Calculated properties

surface reaction POF₃_ads → PF₃_ads + O_ads on single-crystal Rh(111) by rev-vdW-DF2 (remark: this method missed its lab check) → activation barrier relative to the adsorbed reactant 0.11 eV, transition-state energy referenced to the vapor-phase reactant -0.38 eV
surface reaction CH₃NC_ads → CH₃N_ads + C_ads at the Al-terminated (100) surface of RuAl by r2SCAN+rVV10//rev-vdW-DF2 (remark: the same calculation in rev-vdW-DF2 missed its lab check) → activation barrier relative to the adsorbed reactant 1.34 eV
CH₃CH(CH₃)NCHCHNC(CH₂)CH₃* → CH₃CH(CH₃)NCHCHNC(CH)CH₃* + H* on Al/Co-terminated CoAl(110) by RPBE//rev-vdW-DF2 (remark: the program warned about an electronic state) → activation barrier relative to the adsorbed reactant 0.28 eV, transition-state energy referenced to the vapor-phase reactant -1.11 eV
reaction SiH2I* → SiHI* + H* on Si-terminated ZrSi2(021) (axes c < a < b) by RPBE//rev-vdW-DF2 → activation barrier relative to the adsorbed reactant 0.52 eV
the reaction H2* → 2 H* on Ru(0001) precovered with 1.3 chd per nm², 1.59 nm² cell, chd: 1,3-cyclohexadiene by optB88-vdW//rev-vdW-DF2 (remark: the same calculation in rev-vdW-DF2 missed its lab check on clean surfaces' barriers; the search may have missed a lower arrangement of the layer) → activation barrier relative to the adsorbed reactant 0.01 eV, reverse activation barrier from the separately adsorbed products 0.67 eV, transition-state energy referenced to the vapor-phase reactant -0.37 eV
SiI₃_ads → SiI₂_ads + I_ads on silicon-terminated tetragonal WSi₂(112) by r2SCAN+rVV10//rev-vdW-DF2 (remark: the same calculation in rev-vdW-DF2 missed its lab check) → activation barrier relative to the adsorbed reactant 0.49 eV
surface reaction C₂H₄_ads → CH₂CH_ads + H_ads on single-crystal Mo(321) by optB88-vdW//rev-vdW-DF2 (remark: the same calculation in rev-vdW-DF2 missed its lab check) → activation barrier relative to the adsorbed reactant 0.62 eV, transition-state energy referenced to the vapor-phase reactant -0.99 eV
the reaction TiCpCl3* → Ti(cyclo[CCHCHCHCH])Cl3* + H* on Si-terminated C54-TiSi2(111) precovered with 7.3 CH3 per nm², 1.36 nm² cell by optB88-vdW//rev-vdW-DF2 (remark: the same calculation in rev-vdW-DF2 missed its lab check on clean surfaces' barriers; the surface itself rearranges; the layer rearranges into a lower form than its reference; counts from the reactant's rearranged layer; the top may be too high, as its layer is in a higher form than the reactant's; may include a further rebuilding of the surface) → activation barrier relative to the adsorbed reactant 2.41 eV
reaction Ir(MeCp)(cod)* → Ir(MeCp)* + cod* on Ir(211), cod: 1,5-cyclooctadiene by RPBE//rev-vdW-DF2 (remark: DFT didn't follow the whole path; an earlier saddle may be higher) → activation barrier relative to the adsorbed reactant 0.85 eV, transition-state energy referenced to the vapor-phase reactant -0.28 eV
the reaction cyclo[C(CH2CH3)CH2CH2CH2CH]* → cyclo[C(CH2CH3)CH2CH2CHCH]* + H* on Al/Ni-terminated NiAl(110) by r2SCAN+rVV10//rev-vdW-DF2 (remark: the same calculation in rev-vdW-DF2 missed its lab check) → activation barrier relative to the adsorbed reactant 1.09 eV, transition-state energy referenced to the vapor-phase reactant 0.35 eV
the reaction Mo(C6H6)(NH3)* → Mo(NH3)* + C6H6* on Mo/N-terminated β-Mo2N(001) by RPBE//rev-vdW-DF2 (remark: close to its periodic image, so may depend on the cell's size) → activation barrier relative to the adsorbed reactant 0.58 eV
reaction Cu(cod)* → Cu* + cod* on Al-terminated θ-CuAl2(001), cod: 1,5-cyclooctadiene by r2SCAN+rVV10//rev-vdW-DF2 (remark: the same calculation in rev-vdW-DF2 missed its lab check; the saddle has no imaginary mode on a rigid slab; the surface itself rearranges) → activation barrier relative to the adsorbed reactant 0.80 eV
AlHF* → AlH* + F* on Al/Rh-terminated RhAl(110) by rev-vdW-DF2 (remark: this method missed its lab check; a bond is so stretched that an adsorbate may be little more than its pieces) → activation barrier relative to the adsorbed reactant 1.41 eV
SiCl₂I(ads) → SiCl₂(ads) + I(ads) on Si-terminated TaSi₂(10-12) by r2SCAN+rVV10//rev-vdW-DF2 (remark: the same calculation in rev-vdW-DF2 missed its lab check) → activation barrier relative to the adsorbed reactant 0.08 eV
the reaction CHCHCHC* → CHCHCC* + H* on Al-terminated Al3Ti(110) by rev-vdW-DF2 (remark: this method missed its lab check) → activation barrier relative to the adsorbed reactant 0.96 eV
loss of one I from SiIOC(CH₃)(CHC(CH₃)(O))* to form SiOC(CH₃)(CHC(CH₃)(O))* and I* on mixed Ni/Si-terminated NiSi(111) by rev-vdW-DF2 (remark: this method missed its lab check) → activation barrier relative to the adsorbed reactant 0.41 eV
SiBrCl_ads → SiCl_ads + Br_ads on silicon-terminated tetragonal MoSi₂(112) by optB88-vdW//rev-vdW-DF2 (remark: the same calculation in rev-vdW-DF2 missed its lab check) → activation barrier relative to the adsorbed reactant 0.18 eV
the reaction CNH* → NH* + C* on W(110) by rev-vdW-DF2 (remark: this method missed its lab check) → activation barrier relative to the adsorbed reactant 0.92 eV
the reaction SiI2OC(CH3)(CHC(CH3)(O))* → acac* + SiI2* on Ru/Si-terminated CsCl-type RuSi(110), acac: acetylacetonate by RPBE//rev-vdW-DF2 → activation barrier relative to the adsorbed reactant 1.20 eV
reaction (Cp)* → CHCHCHCHCH* on Si-terminated CoSi2(111) by rev-vdW-DF2 (remark: this method missed its lab check) → activation barrier relative to the adsorbed reactant 0.92 eV
Hf(NH)I₂* → HfI₂* + NH* on Hf/N-terminated HfN(100) by optB88-vdW//rev-vdW-DF2 (remark: the same calculation in rev-vdW-DF2 missed its lab check; the program warned about an electronic state) → activation barrier relative to the adsorbed reactant 2.12 eV
Ti(NH₃)Br₂* → Ti(NH₃)Br* + Br* on N/Ti-terminated TiN(100) by RPBE//rev-vdW-DF2 (remark: the top lies below the separated reactants or products) → activation barrier relative to the adsorbed reactant 0.79 eV
surface reaction CH₃CCH_ads → CH₃CC_ads + H_ads on single-crystal Ni(111) by rev-vdW-DF2 (remark: this method missed its lab check) → activation barrier relative to the adsorbed reactant 1.05 eV, transition-state energy referenced to the vapor-phase reactant -1.66 eV
the reaction Zn(dmap)* → Zn* + dmap* on Cu(111), dmap: 1-dimethylamino-2-propoxide by optB88-vdW//rev-vdW-DF2 (remark: the same calculation in rev-vdW-DF2 missed its lab check) → activation barrier relative to the adsorbed reactant 0.72 eV
CH₃F* dissociation to CH₃* + F* on Si-terminated RhSi(011), a MnP-type structure indexed with b < a < c by RPBE//rev-vdW-DF2 (remark: a structure isn't fully relaxed) → activation barrier relative to the adsorbed reactant 0.58 eV, transition-state energy referenced to the vapor-phase reactant 0.67 eV
decomposition of adsorbed SiBr₂Cl to adsorbed SiBrCl and adsorbed Br on silicon-terminated TiSi(210) (indexed with b < c < a) by r2SCAN+rVV10//rev-vdW-DF2 (remark: the same calculation in rev-vdW-DF2 missed its lab check) → activation barrier relative to the adsorbed reactant 0.11 eV
Sc(C₂H₅)Br₂* → ScBr₂* + C₂H₅* on Al/Sc-terminated Al₃Sc(111) by optB88-vdW//rev-vdW-DF2 (remark: the same calculation in rev-vdW-DF2 missed its lab check) → activation barrier relative to the adsorbed reactant 0.58 eV
the reaction SiI3N(C(CH3)(NCH3))(CH3)* → Me-amd* + SiI3* on Ni-terminated δ-Ni2Si(100) (axes b < a < c), Me-amd: N,N'-dimethylacetamidinate by optB88-vdW//rev-vdW-DF2 (remark: the same calculation in rev-vdW-DF2 missed its lab check; a lower, chelated state may have been missed; the path may rise further; only an estimate, as no saddle converged; further bonds break past the saddle) → activation barrier relative to the adsorbed reactant 0.12 eV
CH₃OH* → CH₃* + OH* on Si-terminated PtSi(011) (lattice parameters b < a < c) by r2SCAN+rVV10//rev-vdW-DF2 (remark: the same calculation in rev-vdW-DF2 missed its lab check) → activation barrier relative to the adsorbed reactant 0.79 eV, transition-state energy referenced to the vapor-phase reactant -0.24 eV